formula  space group  case  method  remark  minimum bond angle in the dislocation core [°]  θ$_{max}$ at the core [°]  min. ΔV$_{Voronoi}$/V$_{bulk}$ at the core [%]  maximum Voronoi volumetric strain of an atom in the core, relative to bulk [%]
GaAs  F-43m  perfect screw dislocation, Burgers vector 1/2⟨110⟩, line along ⟨110⟩, lowest core structure found, dipole array with cores 20 Å apart  DFT-r2SCAN  not checked against measurements  87  129  -4.1  8.8